Calculated properties

With r2SCAN+SOC, we obtain for substitutional Mo on the W site (MoW) (site 4 of 4) in NbW<sub>7</sub> (P4/mmm, no. 123) (on 1 of 28 sublattice sites) a near-Fermi-level density of states (DOS, window half-width ≈ 0.4 eV) of 0.367 states/eV per atom.